Calculated properties

When Y8PtTe4S3 (R-3m) is calculated with r2SCAN+rVV10, the absorption of a small sphere in water (400 to 700 nm) is 20 μm²/μm³ and the absorption of a small sphere in water (700 to 1350 nm) is 11 μm²/μm³. When Ag4Au8Ga (Pmm2) is calculated with r²SCAN, the absorption of a small sphere in water (400 to 700 nm) is 34 μm²/μm³ and the absorption of a small sphere in water (700 to 1350 nm) is 1.7 μm²/μm³. We ran r²SCAN on CrAgAl2 (P4/mmm) and found that its absorption of a small sphere in water (400 to 700 nm) is 14 μm²/μm³ and its absorption of a small sphere in water (700 to 1350 nm) is 6.4 μm²/μm³. We ran r²SCAN on Y3TaB7 (Cmcm) and found that its absorption of a small sphere in water (400 to 700 nm) is 15 μm²/μm³ and its absorption of a small sphere in water (700 to 1350 nm) is 7.6 μm²/μm³. We ran r²SCAN on YSc4S4 (C2/m) and found that its absorption of a small sphere in water (400 to 700 nm) is 42 μm²/μm³ and its absorption of a small sphere in water (700 to 1350 nm) is 5.0 μm²/μm³. When Sr2Sn2As2P (C2/m) is calculated with r2SCAN+rVV10, the absorption of a small sphere in water (400 to 700 nm) is 8.8 μm²/μm³ and the absorption of a small sphere in water (700 to 1350 nm) is 4.0 μm²/μm³. When NiPdPtZn (I-4m2) is calculated with r²SCAN, the absorption of a small sphere in water (400 to 700 nm) is 14 μm²/μm³ and the absorption of a small sphere in water (700 to 1350 nm) is 4.9 μm²/μm³. We ran r²SCAN on La4Ga2Ge5 (P2/m) and found that its absorption of a small sphere in water (400 to 700 nm) is 14 μm²/μm³ and its absorption of a small sphere in water (700 to 1350 nm) is 5.0 μm²/μm³.